First-principles data

- BH$_2$N(C(CH$_3$)(NCH$_3$))(CH$_3$)* → BHN(C(CH$_3$)(NCH$_3$))(CH$_3$)* + H* on the Rh(111) surface: rev-vdW-DF2 (remark: this method missed its lab check; a lower, chelated state may have been missed) forward activation barrier from the adsorbed reactant 0.03 eV
- *Ta(NH$_2$)Br$_5$ → *Ta(HBr)(NH)Br$_4$ on ε-TaN(10$\bar{1}$1) (N-terminated): r2SCAN+rVV10//rev-vdW-DF2 (remark: the same calculation in rev-vdW-DF2 missed its lab check; only an estimate, as no saddle converged; the top lies below the separated reactants or products) forward activation barrier from the adsorbed reactant 1.00 eV